DFT results

tetragonal Ba2SeH2 (I4/mmm)
functional: DD-RSH-CAM
calculated smallest direct gap: 3.685 eV

8H-silicon carbide, +1% (0001) biaxial strain
functional: HSE12s
calculated smallest direct gap: 3.902 eV
lab value: unstrained SiC (cubic, F-43m): smallest direct gap = 6.0 eV (300 K)